First-principles data

Within r²SCAN+rVV10, ZnEt2 adsorbed on bare monoclinic HfO2(001) (undissociated, 0.95 molecules/nm²) (remark: the surface is metastable, as it has a lower form) is found to have a net charge of the adsorbed species by Bader partitioning of 0.06 e and a vacuum level shift upon adsorption of -0.74 eV.
Mo(NtBu)2(NMe2)2 adsorbed on W(110), with half a layer of O in threefold hollows (2×1) (undissociated, 0.59 molecules/nm²) was studied in r²SCAN+rVV10, where its net charge of the adsorbed species by Bader partitioning equals 0.26 e and its Δφ upon adsorption equals -1.43 eV.
HCl adsorbate on bixbyite In2O3(111) bearing 3.4 bridging F per nm² from fluorination (undissociated, 0.56 molecules/nm²) was studied in r²SCAN+rVV10 (remark: at best metastable, as a reacted form is lower in r2SCAN+rVV10), where its net charge of the adsorbed species by Bader partitioning equals 0.04 e and its vacuum level shift upon adsorption equals -0.21 eV.
Within r²SCAN+rVV10, HCl adsorption on Si0.5Ge0.5(100), each dimer OH-terminated at Si and H-terminated at Ge, in an alternating (zigzag) arrangement along the row (undissociated, 0.82 molecules/nm²) (remark: one random arrangement of the alloy) is found to have a net charge of the adsorbed species by Bader partitioning of -0.03 e and a vacuum level shift upon adsorption of 0.32 eV.
SiHCH3 adsorbed on Si-terminated NbSi2(10-12) was studied in rev-vdW-DF2, where its net charge of the adsorbed species by Bader analysis equals -0.22 e, its work function change upon adsorption at one adsorbate per 1.53 nm² equals -0.27 eV and its largest harmonic frequency of the adsorbed species equals 3030 cm⁻¹.
Ir(111) with adsorbed cyclo-CH2CH2CH2CHCHCH was studied in rev-vdW-DF2, where its net charge of the adsorbed species by Bader analysis equals 0.01 e, its work function change upon adsorption at one adsorbate per 1.03 nm² equals -1.22 eV and its largest harmonic frequency of the adsorbed species equals 2998 cm⁻¹.
Ru(EtCp)2 adsorbed on bare Ta(110) (coverage 0.81 per nm², intact) was studied in r²SCAN+rVV10 (remark: partly dissociated, with a bond stretched by over 18%; at best metastable, as a reacted form is lower in r2SCAN+rVV10), where its net charge of the adsorbed species by Bader partitioning equals -2.02 e and its Δφ upon adsorption equals -1.85 eV.
CH3C(O)CHCHCHCH adsorbed on the Ru (0001) facet was studied in rev-vdW-DF2, where its net charge of the adsorbed species by Bader analysis equals -0.92 e, its work function change upon adsorption at one adsorbate per 1.02 nm² equals -0.94 eV and its largest harmonic frequency of the adsorbed species equals 3055 cm⁻¹.
HfCl4 adsorbed on chlorinated α-Al2O3(0001), with 5.1 terminal Cl and 5.1 bridging OH per nm² (coverage 0.73 per nm², intact) was studied in r²SCAN+rVV10, where its net charge of the adsorbed species by Bader partitioning equals -0.06 e and its vacuum level shift upon adsorption equals -0.18 eV.
Within r²SCAN+rVV10, the PH3/RuAl(110) adsorption system with a bare substrate (undissociated, 1.00 molecules/nm²) (remark: at best metastable, as a reacted form is lower in r2SCAN+rVV10) is found to have a net charge of the adsorbed species by Bader partitioning of 0.09 e and a Δφ upon adsorption of -0.47 eV.
HfCp2Cl2 adsorbed on bare TiN(100) (undissociated, 0.86 molecules/nm²) was studied in r²SCAN+rVV10 (remark: the program warned about an electronic state), where its net charge of the adsorbed species by Bader partitioning equals -0.44 e and its Δφ upon adsorption equals -0.53 eV.
Within rev-vdW-DF2, P2 adsorbed on the Al/Ir-terminated IrAl(110) surface (remark: an adsorbate's atoms are at most weakly bonded to each other) is found to have a net charge of the adsorbed species by Bader analysis of -0.56 e, a work function change upon adsorption at one adsorbate per 1.02 nm² of 0.04 eV and a largest harmonic frequency of the adsorbed species of 340 cm⁻¹.